DFT results

## Cs2PtO2 (I4/mmm)
r²SCAN+rVV10 results
CBM effective mass: 44.00 m_0

## Rb3TlS3 (C2/m)
r²SCAN+rVV10 results
CBM effective mass: 0.41 m_0

## Ba3CaRe2N6 (P-3m1)
DFT (r2SCAN) results
CBM effective mass: 1.30 m_0

## SrF3 (P21/m)
DFT (r2SCAN) results
CBM effective mass: 3.70 m_0